Compound	Symmetry	Case	Method	Result
ordered Mg0.75Cd0.25Te	P-43m	Ti on the Cd site, alloy with ordered site occupancies	r²SCAN+rVV10	Bader charge of the Ti atom (defect charge +2) 1.57 e; Bader charge of the Ti atom (defect charge +1) 1.48 e; Bader charge of the Ti atom (defect charge 0) 1.25 e
ordered In0.5Al0.5P	P-4m2	Ti on the In site	r²SCAN	Bader charge of the Ti atom (defect charge +1) 1.65 e; Bader charge of the Ti atom (defect charge 0) 1.53 e; Bader charge of the Ti atom (defect charge -1) 1.34 e